Mg2O3Zn [P-3m1], +0.75% biaxial strain parallel to (0001); DFT (PBEsol); ΔE vs. the undeformed cell: 1.082 meV atom⁻¹; average of the two in-plane principal stresses (tension taken as positive): 2.706 GPa
AlGaLi2O4 [C2/m], +2% biaxial strain parallel to (001), zero out-of-plane strain; SevenNet-l3i5 (machine-learned potential); ΔE vs. the undeformed cell: 6.501 meV atom⁻¹; average of the two in-plane principal stresses (tension taken as positive): 5.673 GPa
S2Se2SnZr [Cm], +1.2% biaxial strain parallel to (100); DFT-LDA; ΔE vs. the undeformed cell: 2.474 meV atom⁻¹; average of the two in-plane principal stresses (tension taken as positive): 1.364 GPa
CuIn5S4Se4 [Cmm2], -4.5% uniaxial strain along [010], other dimensions held; PET-OMat-S+D3(BJ) (machine-learned potential); ΔE vs. the undeformed cell: 10.96 meV atom⁻¹; stress along the uniaxial loading direction (positive for tension): -3.231 GPa
AlGa2In3N6 [Cm], uniaxially strained by +0.5% along [001]; SevenNet-0 (machine-learned potential); ΔE vs. the undeformed cell: 0.177 meV atom⁻¹; stress along the uniaxial loading direction (positive for tension): 0.836 GPa
HfVS4, sheet, -0.8% uniaxial strain in its plane, at right angles to a shortest lattice vector; SevenNet-l3i5 (machine-learned potential); ΔE vs. the undeformed cell: 0.341 meV atom⁻¹; 2D uniaxial stress σ (positive in tension): -0.397 N/m
MnFeNi6 [P4/mmm], +0.8% biaxial strain in the (001) plane; MACE-MPA-0 (machine-learned potential); ΔE vs. the undeformed cell: 1.268 meV atom⁻¹; average of the two in-plane principal stresses (tension taken as positive): 2.200 GPa
CsCl-type ruthenium monosilicide, uniaxially strained by -3% along [110]; PET-MAD-S 1.6 (machine-learned potential); ΔE vs. the undeformed cell: 11.49 meV atom⁻¹; stress along the uniaxial loading direction (positive for tension): -10.04 GPa
ordered Sn0.25Si0.25Ge0.5 [I-42d], +1.5% biaxial strain parallel to (001); DFT (PBEsol); ΔE vs. the undeformed cell: 3.612 meV atom⁻¹; average of the two in-plane principal stresses (tension taken as positive): 1.625 GPa
AlNb6Sb [Pm-3], +1.5% strain along the [111] axis, no transverse cell relaxation; PET-MAD-S 1.6 (machine-learned potential); ΔE vs. the undeformed cell: 2.594 meV atom⁻¹; stress along the uniaxial loading direction (positive for tension): 3.096 GPa
A7 elemental antimony, uniaxially strained by -1% along [11-20]; DFT (PBEsol); ΔE vs. the undeformed cell: 0.462 meV atom⁻¹; stress along the uniaxial loading direction (positive for tension): -0.538 GPa
wurtzite zinc monoselenide [P63mc], +1.5% biaxial strain parallel to (0001); DFT (PBEsol); ΔE vs. the undeformed cell: 3.711 meV atom⁻¹; average of the two in-plane principal stresses (tension taken as positive): 1.873 GPa
Ba4O15PbSn5 [P4/mmm], sheared by +4.5% between the [100] and [001] axes; r2SCAN meta-GGA; ΔE vs. the undeformed cell: 8.840 meV atom⁻¹; shearing stress: 4.483 GPa
BiSeBr [Pnma], -0.8% uniaxial strain along [100]; DFT-LDA; ΔE vs. the undeformed cell: 0.075 meV atom⁻¹; stress along the uniaxial loading direction (positive for tension): -0.109 GPa
Cd2HgS2Se [P3m1], +1.6% biaxial strain parallel to (0001); DFT (PBE); ΔE vs. the undeformed cell: 3.484 meV atom⁻¹; average of the two in-plane principal stresses (tension taken as positive): 1.348 GPa
ScSi2V [Pmn21], +2% biaxial strain parallel to (001), zero out-of-plane strain; DFT (PBE); ΔE vs. the undeformed cell: 11.40 meV atom⁻¹; average of the two in-plane principal stresses (tension taken as positive): 5.713 GPa
LuZr [Cm], uniaxially strained by -2.4% along [010]; PET-OMAD-S (machine-learned potential); ΔE vs. the undeformed cell: 3.840 meV atom⁻¹; stress along the uniaxial loading direction (positive for tension): -2.155 GPa
LaLuO2S [P3m1], +0.75% biaxial strain in the (0001) plane; SevenNet-l3i5 (machine-learned potential); ΔE vs. the undeformed cell: 1.169 meV atom⁻¹; average of the two in-plane principal stresses (tension taken as positive): 1.141 GPa
Co3SeSn2Te [R3m], -1.5% biaxial strain in the (10-10) plane; PET-OMat-S (machine-learned potential); ΔE vs. the undeformed cell: 3.995 meV atom⁻¹; average of the two in-plane principal stresses (tension taken as positive): -2.450 GPa
InO3Sc [R32], uniaxially strained by -0.5% along [1-100]; SevenNet-l3i5 (machine-learned potential); ΔE vs. the undeformed cell: 0.175 meV atom⁻¹; stress along the uniaxial loading direction (positive for tension): -0.885 GPa
Cd5HgS3Se3 [Cm], +1% biaxial strain in the (001) plane; Stillinger-Weber (force field); ΔE vs. the undeformed cell: 1.786 meV atom⁻¹; average of the two in-plane principal stresses (tension taken as positive): 1.069 GPa
O6SiSnZn2 [R3], -2.4% biaxial strain parallel to (0001); rigid-ion Morse (force field); ΔE vs. the undeformed cell: 16.52 meV atom⁻¹; average of the two in-plane principal stresses (tension taken as positive): -11.29 GPa
BiO6Pb2Ta [Amm2], -1.5% biaxial strain parallel to (001); DFT (PBEsol); ΔE vs. the undeformed cell: 3.102 meV atom⁻¹; average of the two in-plane principal stresses (tension taken as positive): -1.959 GPa
B2CaO6Pt [R-3], +1.5% biaxial strain parallel to (10-10); SevenNet-l3i5 (machine-learned potential); ΔE vs. the undeformed cell: 2.844 meV atom⁻¹; average of the two in-plane principal stresses (tension taken as positive): 2.727 GPa